1. Sc(HPO₄)(H₂PO₄)·H₂O (No. 14): r2SCAN energy separation between the two highest valence bands 0.00 eV
2. O₁₄P₄Ru₂Tl (No. 2): r2SCAN energy separation to the next valence band of the same spin 0.01 eV
3. Rb4OI2 (I4/mmm): r²SCAN+rVV10 Vzz at the O nucleus 0.62 ×10²¹ V/m², asymmetry parameter of the electric field gradient at O 0.00, unsigned quadrupole coupling constant (QCC) of O 0.386 MHz, highest O NQR frequency 0.116 MHz, Vzz at the I nucleus -2.58 ×10²¹ V/m², asymmetry parameter of the electric field gradient at I 0.00
4. Au₄SbSr (No. 216): r2SCAN real relative permittivity (n² − k²) at 633 nm -0.03, ε2 at 633 nm 23
5. Al₃CuHf₃Si₂ (No. 189): r2SCAN Vzz at the Hf nucleus -2.52 ×10²¹ V/m², asymmetry parameter of the electric field gradient at Hf 0.95, unsigned quadrupole coupling constant (QCC) of Hf 205 MHz, highest Hf NQR frequency 39.7 MHz, Vzz at the Cu nucleus -1.95 ×10²¹ V/m², asymmetry parameter of the electric field gradient at Cu 0.00
6. AgBr₅Cs₂Rb (No. 36): r²SCAN+rVV10 number of 4p electrons per bromine atom in filled states 5.6, occupied Br 4p band center relative to the Fermi level -1.42 eV
7. Ga₃LaZn (No. 107): r2SCAN number of 4s electrons per gallium atom in filled states 1.1, occupied Ga 4s band center relative to the Fermi level -6.65 eV, number of 4p electrons per gallium atom in filled states 2.3, occupied Ga 4p band center relative to the Fermi level -3.43 eV
8. Ag₂AuZn₆ (No. 12): r2SCAN mean atomic volume 16 Å3/atom